First-principles data

r2SCAN predicts that a Ga atom (bonded to 5 O at 1.87 to 2.21 Å) in a-InGaZnO₄ model prepared by cooling at 270 K/ps (pristine structure from quench run 4) (remark: such values missed their lab check; a learned potential made the glass) has a ⁷¹Ga QCC (C_Q) of -24.1 MHz and an asymmetry parameter η of the electric field gradient tensor of 0.34.